DFT results

crystal & space group & system & theory & remark & result \\
\hline
hexagonal NbWSe$_{4}$ & P$\bar{6}$m2 & [1$\bar{1}$00] axis strained uniaxially by -3% & r2SCAN+rVV10 & - & D(E) averaged from about 0.2 eV below to about 0.2 eV above E$_{F}$ 0.437 states/eV per atom; strain energy per atom 9.885 meV atom⁻¹; applied uniaxial stress (σ > 0 for tension) -4.920 GPa \\
cubic FeIrNi$_{2}$ & Fm$\bar{3}$m & - & WC & doubtful & D(E) averaged from about 0.2 eV below to about 0.2 eV above E$_{F}$ 1.455 states/eV per atom; Fermi-surface average of v$_{F}$ 2.955 10⁵ m/s \\
Bi2SbGaTe6 & Cm & - & LDA & doubtful & D(E) averaged from about 0.2 eV below to about 0.2 eV above E$_{F}$ 0.161 states/eV per atom \\
hexagonal LiPt$_{2}$Sn & P6$_{3}$/mmc & biaxial ε$_{∥}$ = +0.75%, (0001) plane & LDA & doubtful & D(E) averaged from about 0.2 eV below to about 0.2 eV above E$_{F}$ 0.395 states/eV per atom \\